Computed values

At the r2SCAN+rVV10 level, an N atom (bonded to 2 H and C, and to Ru of the surface) of intact adsorbed (3-aminopropyl)triethoxysilane on clean Ru(0001) (0.63 nm⁻² coverage) shows a bond length N-H of 1.02 Å, a bond length N-C of 1.48 Å, a bond length N-Ru (to the surface) of 2.24 Å and a height above the adsorbate-free surface's top heavy atom of 2.3 Å.
According to r2SCAN+rVV10, an N atom (in C8H25HfN4; bonded to H, 2 C and Hf; donating an H bond to O) of reacted Hf(NMe2)4 (turned into C8H25HfN4 (with H from the slab, on O)) on hydroxylated wurtzite ZnO(10$\bar{1}$0), with 3.0 terminal OH, 3.0 bridging OH and 3.0 H$_{2}$O per nm² of surface (0.75 nm⁻² coverage) (remark: other products may be lower) has a bond length N-H of 1.04 Å, a bond length N-C of 1.47 Å, a bond length N-Hf of 2.41 Å, a hydrogen-bond length from H to its acceptor (donated to O) of 1.80 Å and a height above the adsorbate-free surface's top heavy atom of 2.0 Å.
At the r2SCAN+rVV10 level, an N atom (bonded to 2 H and N) of intact adsorbed N2H4 on clean (0001) surface of β-Si$_{3}$N$_{4}$ (0.67 nm⁻² coverage) (remark: the surface is metastable, as it has a lower form) shows a bond length N-H of 1.02 Å, a bond length N-N of 1.46 Å and a height above the adsorbate-free surface's top heavy atom of 2.4 Å.
At the r2SCAN+rVV10 level, an N atom (in a molecule with no bond to the surface; bonded to H, C and N; donating an H bond to O) of intact adsorbed 1,2,4-triazole on Si(100)-(2×1), with one OH and one H on each dimer, and every OH on the same side of the row (coverage 0.85 per nm²) (remark: the surface is metastable, as it has a lower form) shows a bond length N-H of 1.03 Å, a bond length N-C of 1.34 Å, a bond length N-N of 1.35 Å, a hydrogen-bond length from H to its acceptor (donated to O) of 1.79 Å and a height above the adsorbate-free surface's top heavy atom of 1.4 Å.